First-principles data

Within MACE-MPA-0+D3(BJ) (machine-learned potential), high quartz (SiO2) is found to have an energy relative to the P1 phase of -50.89 meV atom⁻¹.
MoSeTe [P-3m1, no. 164] was studied in SevenNet-0 (machine-learned potential) (remark: doubtful: it includes the strain energy of another functional's geometry), where its energy relative to the P1 phase equals -20.68 meV atom⁻¹.